DFT results

compound  case  theory  remark  Cl 2p3/2 core-level binding energy (CLBE, from the surface's pre-adsorption vacuum level, aligned to one measured peak) [eV]
clean Si(100)-p(2×2) with buckled dimers  Cl atom (bonded to Si of the surface) of the adsorbed product of the step SiCl3* → SiCl2* + Cl* (earlier: Si2Cl6 dissociates at its bond to SiCl3; SiCl3 = trichlorosilyl), coverage 0.85 per nm²  r²SCAN ΔSCF on r²SCAN+rVV10 geometries  its lab check passed, but had no case like this; the product may have lower forms  204.00